| Formula | Space group | Theory | αe | Electron polaron binding energy [meV] | Electron polaron mass [m₀] | Average ħω_LO [meV] |
|---|---|---|---|---|---|---|
| Y4Al2O9 | P21/c | DFT-r2SCAN | 2.35 | 154 | 0.81 | 64 |